DFT results

MACE-MPA-0 (machine-learned potential) gives Co2Ag3Al2 (C2/m) a heat of formation of -0.03 eV per atom.